Calculated properties

crystal; symmetry; functional; calculated bandgap energy [eV]
In₇NNb₂; R-3m, rhombohedral; PBEsol; 0.0